Simulation summary

compound  space group  system  functional  remark  result
clean AlAs(110)  -  reaction GaCl3(g) → GaCl2* + Cl* (dissociative adsorption; GaCl2 goes to the As atom and Cl to the Al atom) at two bonded surface atoms (bare Al and bare As), 1.36 nm² cell  HSE06-D3(BJ)//r2SCAN+rVV10  its k-points omit Γ, so the gap may be too wide; the saddle may be that of another motion  calculated E_LUMO − E_HOMO of the thin slab in the TS configuration (surface states counted) 2.27 eV
amorphous Ga-Zn-O with Ga:Zn = 1:2  -  Zn atom (bonded to 4 O; 3.80 Å from the defect) at an O vacancy holding one H (charge -1; as H on metal; the missing O was bonded to 4 Zn; nearest metals Zn at 1.7 Å, Zn at 2.0 Å, Zn at 2.3 Å, Zn at 2.7 Å and Zn at 3.3 Å)  LAK on r2SCAN geometries  such values missed their lab check; a learned potential made the glass; it may ionize in a larger cell; metals trap two of the electrons, and in HSE06 such forms are almost never as stable as charge +1; includes a lasting rearrangement of the glass  C_Q (e²qQ/h) of ⁶⁷Zn 32.1 MHz
transition state of the gas-phase ligand exchange Rh(acac)(cod) + BCl3 → Rh(cod)Cl + BCl2OC(CH3)(CHC(CH3)(O))  -  singlet path, step 1 of 2; acac: acetylacetonate, cod: 1,5-cyclooctadiene  ωB97X-D3(BJ)  -  imaginary frequency ν‡ (absolute value) 208 1/cm; sum of Hirshfeld atomic charges Σq over the fragment from reactant 1 0.08 e
gas-phase silylation Ir(hfac)(CO)2 + Si2H6 → Ir(SiH3)(CO)2 + SiH3OC(CF3)(CHC(CF3)(O))  -  hfac: hexafluoroacetylacetonate  ωB97X-D3(BJ)  -  entropy of the singlet transition state for step 2 of 2 relative to the separated reactants at 298 K and 1 bar -166.7 J/(mol K); zero-point energy contribution to the transition-state enthalpy relative to the separated reactants (singlet pathway, step 2 of 2) 4.6 kJ/mol
ZrSiO4  I41/amd  interstitial N, in the growth that favours it most, with chemical potentials relative to the elements of -1.03 eV for N  r2SCAN with HSE06 band edges  a lower state may be missing; the guest may have taken a host atom's site; not checked against measurements  formation energy at the VBM for charge state -3 18.06 eV
MgZnO2 (Pmc21) with H replacing 6.25% of the O atoms, i.e. 2.6×10²¹ H atoms per cm³  -  ordered alloy, periodic array of neutral dopants, site beside 2 Mg and 2 Zn, at the undoped r2SCAN lattice, site symmetry m  r²SCAN  not checked against measurements; another form is close in energy, and other methods may prefer it  mean nearest-neighbour distance of hydrogen 2.068 Å; min. NN distance of H 1.923 Å; max. H NN distance 2.236 Å; H off-center displacement 0.14 Å; ⟨dNN⟩ of the replaced atom in the pure host 1.977 Å; direction-averaged linear strain of the lattice at zero stress 0.406 %
4H-SiC  P63mc  P on C's site next to P on Si's site, on the hexagonal site of C and the quasi-cubic site of Si, net spin 0 μB at charge +2 and 1 μB at charge +1  HISS  one charge is never the lowest (negative U); the pair isn't bound at some charges; from an extrapolated curve; such barriers missed their lab check, and real ones can be far lower  classical e⁻ capture barrier (CCD curve crossing, q_initial = +2) 0.05 eV; Marcus-theory energy barrier to electron capture, initial charge +2 0.00 eV; Marcus barrier for valence-band hole capture by the +1 charge state 1.76 eV
Ge  -  nearest-neighbor N_Ge–In_Ge pair, at the measured lattice, charge -1, spin 1/2, about C3v symmetry, nucleus: Ge with 4 Ge at 2.45 to 2.46 Å, 9.72 Å from the atom with the most spin, mean of 3 alike  PBEsol on HSE06 geometries  the cell is far too small for this state; sensitive to the k-mesh  spin-up minus spin-down electron count in the atom's Voronoi cell 0.005 electrons